Within PBE0-D3(BJ)/SMD//B3LYP-D4, hydrolytic Si–N scission mediated by aqueous H2SO4 in a Si(OH)3-NHSiH3 cluster representing silicon nitride (associative route in 1 M pre-associated etchant with 3 extra explicit solvent waters) (remark: this method missed its lab check) is found to have a Gibbs energy of the reactant complex relative to the separated reactants (25 °C) of 2.1 kJ/mol.
acid hydrolysis of the Ge–O bond in the GeO cluster model Ge(OH)-OGeOH by aqueous H3O⁺ (with 3 extra explicit water molecules and 1 M etchant, via an associative route) was studied in r²SCAN-D4/SMD//B3LYP-D4 (remark: this method missed its lab check), where its Gibbs energy of the reactant complex relative to the separated reactants (25 °C) equals 16.4 kJ/mol, its Gibbs energy of the first transition state relative to the separated reactants (Ge-O forms, 25 °C) equals 21.8 kJ/mol, its Gibbs energy of the first intermediate relative to the separated reactants (adduct, 25 °C) equals -10.8 kJ/mol, its Gibbs energy of the second transition state relative to the separated reactants (H transfer, 25 °C) equals -4.5 kJ/mol, its Gibbs energy of the second intermediate relative to the separated reactants (adduct, 25 °C) equals -11.8 kJ/mol and its Gibbs energy of the third intermediate relative to the separated reactants (adduct, 25 °C) equals 13.8 kJ/mol.